First-principles data

GGA-PBE run on HfZrTi₂N₄(11-20) surface (#166), d_slab = 6.3 Å finished: E_surf = 2.63 J/m^2
GGA-PBE run on W₂Ni(110) surface (#139), d_slab = 9.0 Å finished: E_surf = 2.77 J/m^2
r2SCAN meta-GGA run on MoPt2-type VNi₂(010) surface, d_slab = 8.9 Å (remark: doubtful: it includes the strain energy of another functional's geometry) finished: E_surf = 3.18 J/m^2
PET-OMAD-S (machine-learned potential) run on Zr3RhCu2 (Cmmm), (100) surface, 4.5 Å film finished: E_surf = 1.40 J/m^2
revPBE+D3(BJ) run on rock-salt LiBr(001) surface (#225), d_slab = 13.5 Å finished: E_surf = 0.43 J/m^2
revPBE run on AuCd₃(111) surface (#221), d_slab = 4.9 Å (remark: doubtful: it includes the strain energy of another functional's geometry) finished: E_surf = 0.18 J/m^2
PET-OMat-S (machine-learned potential) run on VNbS₄(010) surface (#65), d_slab = 8.3 Å finished: E_surf = 0.16 J/m^2
MACE-MPA-0 (machine-learned potential) run on W₂Mo(10-10) surface (#164), d_slab = 15.4 Å finished: E_surf = 3.64 J/m^2
GGA-PBEsol run on ZrN(10-10) surface (#194), d_slab = 5.5 Å finished: E_surf = 1.65 J/m^2
GGA-PBE run on AgP₂(001) surface (#14), d_slab = 7.1 Å (remark: doubtful: it includes the strain energy of another functional's geometry) finished: E_surf = 0.97 J/m^2
PET-OMat-S (machine-learned potential) run on TiNiGa(10-10) surface (#189), d_slab = 11.6 Å finished: E_surf = 2.11 J/m^2
DFT-LDA run on AuGaTe₂(11-20) surface (#156), d_slab = 6.6 Å finished: E_surf = 0.26 J/m^2
CHGNet 0.3.0 (machine-learned potential) run on WP2 (C2/m), (110) surface, 5.8 Å film finished: E_surf = 0.43 J/m^2
GGA-PBEsol run on Ni3S2 (R32), (0001) surface, 7.0 Å film finished: E_surf = 1.54 J/m^2
GGA-PBE run on anti-NiAs-type RhB(10-10) surface, d_slab = 8.7 Å (remark: doubtful: it includes the strain energy of another functional's geometry) finished: E_surf = 2.36 J/m^2
PET-MAD-S 1.6 (machine-learned potential) run on HfMoP(10-10) surface (#189), d_slab = 11.9 Å finished: E_surf = 2.36 J/m^2